DFT results

Within HSE06 on r²SCAN geometries, 3C-SiC (F-43m) with Al on 3.12% of the Si sites (1.5×10²¹ cm⁻³) (periodic array of neutral dopants, at the undoped r2SCAN lattice, no spin-orbit coupling) (remark: not checked against measurements) is found to have a number of free holes per dopant of 1 and a calculated band gap of the undoped host of 2.223 eV. Within ωB97M-V/SMD//B3LYP-D4 with 12 explicit outer waters plus a DLPNO-CCSD(T) correction found without them, aqueous dissociation ([Y(OH)(H2O)7]^2+ = [Y(OH)2(H2O)5]^+ + H2O + H^+) (remark: the same calculation in ωB97M-V/SMD missed its lab check; the method's mean absolute error on like measurements is 1.9 log units) is found to have a pKa at 25 °C of 9.4. The mean line of the regular Zn atoms inside the amorphous In3GaZn2O8 in a stack of amorphous HfO2 on amorphous In3GaZn2O8 was studied in PBEsol ΔSCF on HSE06 geometries (remark: one small model of the interface), where its core-level Zn 2p3/2 binding energy (from the valence band maximum of amorphous In3GaZn2O8, calibrated to one measured line) equals 1019.96 eV. Within rev-vdW-DF2 with HSE06 band edges, Cu on Ga's site in CuAu-ordered GaAlAs2 [P-4m2] (an ordered alloy, with the pure elements as reservoirs) (remark: not checked against measurements) is found to have a formation energy with Fermi level in mid gap of 1.58 eV and a most stable charge with Fermi level in mid gap of -2 e. the gas-phase reaction TiFCl3 → TiFCl2 + Cl was studied in PBE0-D3(BJ), where its bond dissociation enthalpy at 298 K equals 373.4 kJ/mol and its reaction entropy at 298 K and 1 bar equals 145 J/(mol K). Within transition-state theory on optB88-vdW//r²SCAN+rVV10, MoCl5 adsorbed on a full inhibitor layer of butyl(dimethylamino)dimethylsilane (bound by SiMe2(nBu)(NMe2) → SiC8H20N* + ½ H2; 2.0 per nm²) on bare Mo(110) (1.54 nm² cell) (remark: not checked against measurements; the adsorbed precursor is ionized, so this holds only at about one per cell; with estimated vibrations) is found to have a Arrhenius activation energy of molecular desorption (400 °C) of 2.15 eV, a log10 of the rate constant of molecular desorption in s⁻¹ (250 °C) of -3.9, a log10 of the rate constant of molecular desorption in s⁻¹ (400 °C) of 0.7 and a log10 of the rate constant of molecular desorption in s⁻¹ (550 °C) of 3.6. Within ωB97M-V//ωB97X-D3(BJ), gaseous MgH(OiPr) (name: hydrido(isopropoxo)magnesium) is found to have a O 2p share of the orbital emptied by vertical ionization of 68 %, a H 1s share of the orbital emptied by vertical ionization of 15 %, a C 2p share of the orbital emptied by vertical ionization of 12 % and a root-mean-square radius of the orbital emptied by vertical ionization of 1.4 Å. The reaction [C4H10O3P]* + Ru(PhEt)(Et-chd) → [C4H10O3P]Ru(PhEt)* + Et-chd (Ru(PhEt)(Et-chd) = (1-ethyl-1,4-cyclohexadiene)(ethylbenzene)ruthenium) at a full inhibitor layer of butylphosphonic acid (bound by BuPO3H2 + OH* → PC4H10O3* + H2O; 3.4 per nm²), less one molecule per cell, on a-SiO2 with a surface OH coverage of 4.1 per nm² (1.45 nm² supercell) was studied in r²SCAN+rVV10 (remark: not checked against measurements; a spectator ligand has slipped on or left its metal; one patch of a glass that a learned potential made; the separated products may be too high; the slab has a lower form), where its reaction energy (from the separated reactants to the separated products) equals 2.41 eV. Mg in place of one Si atom 4.4 Å below the Si-terminated tetragonal WSi2(112) surface was studied in r²SCAN+rVV10 on rescaled rev-vdW-DF2 geometries (remark: the same calculation in rev-vdW-DF2 missed its lab check on pure metals), where its substitution energy (Mg taken from solid Mg, Si returned to solid Si) equals 1.47 eV. the gas-phase reaction HfCp(NMe2)3 + H2O → Hf(NMe2)3(OH) + CpH was studied in CCSD(T)//PBE0-D3(BJ) (remark: not checked against measurements), where its reaction enthalpy at 298 K equals 16.8 kJ/mol. Within ωB97X-D3(BJ), the ligand redistribution MoF6(g) + AlI3(g) → MoF5I(g) + AlFI2(g) is found to have a Mo-I distance (new bond in the first product) of 2.58 Å, a Mo-I Mayer bond order (new bond in the first product) of 1.40, a Hirshfeld charge on the Mo in the first product of 1.00 e, a Al-F distance (new bond in the second product) of 1.64 Å, a Al-F Mayer bond order (new bond in the second product) of 1.14 and a Hirshfeld charge on the Al in the second product of 0.50 e. AlH(CH3)2F* + TaF4* → Al(CH3)2F* + TaHF4* on Al3Ta(110) (Al termination) was studied in optB88-vdW//rev-vdW-DF2 (remark: this method puts whole depositions too far uphill), where its reaction energy (each species adsorbed separately) equals 0.05 eV. Within RPBE//rev-vdW-DF2, atomic C adlayer on Si/Ti-terminated Ti5Si3(0001) (surface cell area 1.44 nm²) (remark: not checked against measurements; the surface itself rearranges; a forced packing, past saturation; its magnetic state may differ from rev-vdW-DF2's) is found to have a mean formation energy per adsorbate (16.0 per nm², against CH4(g) and H2(g)) of 1.87 eV. Mg on Zn's site in wurtzite ZnO [P63mc] (charge 0, C3v symmetry, atom: the defect's Mg, with 4 O as neighbours) was studied in r2SCAN meta-GGA, where its on-site force constant (stiffest axis, with all other atoms held) equals 14.3 eV/Å², its on-site force constant (middle axis, with all other atoms held) equals 14.2 eV/Å² and its on-site force constant (softest axis, with all other atoms held) equals 13.0 eV/Å². A Mn substitutional on Si in zinc-blende GeSi was studied in r²SCAN with HSE06 band edges (remark: such peaks were too low in GaN; this method missed its lab check on levels), where its emission peak if radiative (hole capture at charge -1) equals 0.48 eV. e + CH2FBr → H + CHFBr+ + 2e (dissociative ionization, gas phase) was studied in ωB97M-V//ωB97X-D3(BJ), where its thermochemical threshold energy at 0 K equals 12.45 eV.